Simulation summary

When Y4Cu4W7O29(SeO3) [P1] is calculated with HSE06 (remark: the magnetic order is undecided), the largest atomic moment is 0.76 μB, the magnetisation is 0.04 T and the lead of parallel spins over the best other order is 0.0 meV per magnetic atom.

We ran r²SCAN on CuLa3Se7Si (10-11) [P6_3, No. 173] and found that its surface energy is 0.63 J/m2.